Computed values

BeCd4Se5 (beryllium cadmium selenide) (I-4, no. 82) was studied in r2SCAN meta-GGA, where its elastic constant C33 equals 74.76 GPa, its elastic constant C44 equals 27.89 GPa, its Poisson's ratio (Voigt–Reuss–Hill average) equals 0.341, its speed of sound (longitudinal, polycrystalline) equals 3.914 km/s, its polycrystalline transverse sound velocity equals 1.921 km/s and its ΘD (elastic) equals 216.8 K. MgSc5Ni4 (P4/mmm) was studied in DFT (PBEsol), where its elastic constant C33 equals 103.3 GPa, its elastic constant C44 equals 49.33 GPa, its Poisson's ratio (Voigt–Reuss–Hill average) equals 0.291, its speed of sound (longitudinal, polycrystalline) equals 5.485 km/s, its polycrystalline transverse sound velocity equals 2.979 km/s and its ΘD (elastic) equals 386.4 K.